DFT results

Pca21-phase HfO2 with yttrium on 6.25% of its cation sites, 1.56% of its O sites vacant to compensate and a further 1.56% vacant without compensation, fully relaxed, single Hf30Y2O62 SQS
functional: DFT (LDA)
remark: not checked against measurements
a-axis lattice constant: 5.190 Å
b-axis lattice parameter: 4.988 Å
c-axis length: 5.019 Å

amorphous multicomponent oxide with In, Ga and Zn cations in a mole ratio of 1:1:4, Zn atom (bonded to 4 O; 3.56 Å from the defect) at an O vacancy holding one H (charge -1; as H on metal; the missing O was bonded to 4 Zn; nearest metals Zn at 1.1 Å, Zn at 1.6 Å, Zn at 2.2 Å, Zn at 3.2 Å and Zn at 3.3 Å)
functional: DFT-r2SCAN
remark: such values missed their lab check; a learned potential made the glass; metals trap two of the electrons, and in HSE06 such forms are almost never as stable as charge +1; includes a lasting rearrangement of the glass; the sign means little, as η is near 1
C_Q(⁶⁷Zn): -13.2 MHz
ηQ: 0.97